According to DFT (LDA), Li substituting for V in V2GaC (space group P63/mmc) (1 in 16) has a density of states within about 0.4 eV of the Fermi level of 0.555 states/eV per atom.